monoclinic Ni$_7$Cu$_3$ [#12]
functional: PET-OMat-S (machine-learned potential)
bulk elastic modulus: 189 GPa